{"formula": "B20 FeSi", "xc": "DFT (PBEsol)", "strong-absorption edge at α = 10 × 10⁴ cm⁻¹ [eV]": 0.224, "reflectivity at 589 nm [%]": 44.13, "refractive index n (λ = 589 nm)": 3.702, "refractive index n (λ = 193 nm)": 2.987, "extinction coefficient k at 193 nm": 2.456}
{"formula": "MgAsP", "sg": "C222", "case": "[001]–[010] shear strain: +2.25%", "xc": "DSH", "strong-absorption edge at α = 10 × 10⁴ cm⁻¹ [eV]": 2.745, "reflectivity at 589 nm [%]": 29.62, "refractive index n (λ = 589 nm)": 3.388, "extinction coefficient k at 589 nm": 0.057, "refractive index n (λ = 193 nm)": 1.912, "extinction coefficient k at 193 nm": 2.420}
{"formula": "cubic spinel ZnGa2O4", "expt.": "refractive index 1.948 (spinel, single crystal, at 600 nm, ellipsometry)", "xc": "DFT (r2SCAN)", "strong-absorption edge at α = 10 × 10⁴ cm⁻¹ [eV]": 4.489, "reflectivity at 589 nm [%]": 10.65, "refractive index n (λ = 589 nm)": 1.969, "extinction coefficient k at 589 nm": 0.000, "refractive index n (λ = 193 nm)": 2.146, "extinction coefficient k at 193 nm": 0.364}
{"formula": "ordered ZnSe0.5S0.5", "sg": "Pmc21", "xc": "HLE17", "strong-absorption edge at α = 10 × 10⁴ cm⁻¹ [eV]": 3.969, "reflectivity at 589 nm [%]": 16.86, "refractive index n (λ = 589 nm)": 2.393, "extinction coefficient k at 589 nm": 0.000, "refractive index n (λ = 193 nm)": 2.123, "extinction coefficient k at 193 nm": 1.856}
{"formula": "GeSnO3", "sg": "Pm-3m", "xc": "mBJ", "strong-absorption edge at α = 10 × 10⁴ cm⁻¹ [eV]": 3.866, "reflectivity at 589 nm [%]": 18.09, "refractive index n (λ = 589 nm)": 2.480, "extinction coefficient k at 589 nm": 0.000, "refractive index n (λ = 193 nm)": 0.947, "extinction coefficient k at 193 nm": 1.954}
{"formula": "GaGeP", "sg": "P3m1", "xc": "DFT (r2SCAN)", "strong-absorption edge at α = 10 × 10⁴ cm⁻¹ [eV]": 2.349, "reflectivity at 589 nm [%]": 37.26, "refractive index n (λ = 589 nm)": 4.123, "extinction coefficient k at 589 nm": 0.204, "refractive index n (λ = 193 nm)": 1.293, "extinction coefficient k at 193 nm": 2.869}
{"formula": "Al3B3N3SbP2", "sg": "P31m", "case": "(0001)-plane biaxial strain: +0.75%", "xc": "hybrid DFT (HSE06)", "strong-absorption edge at α = 10 × 10⁴ cm⁻¹ [eV]": 3.325, "reflectivity at 589 nm [%]": 22.89, "refractive index n (λ = 589 nm)": 2.834, "extinction coefficient k at 589 nm": 0.044, "refractive index n (λ = 193 nm)": 2.512, "extinction coefficient k at 193 nm": 1.652}
{"formula": "NaBrF2", "sg": "R-3m", "case": "(0001)-plane biaxial strain: -1.2%", "xc": "DFT (PBEsol)", "strong-absorption edge at α = 10 × 10⁴ cm⁻¹ [eV]": 4.969, "reflectivity at 589 nm [%]": 7.448, "refractive index n (λ = 589 nm)": 1.751, "extinction coefficient k at 589 nm": 0.002, "refractive index n (λ = 193 nm)": 0.867, "extinction coefficient k at 193 nm": 2.089}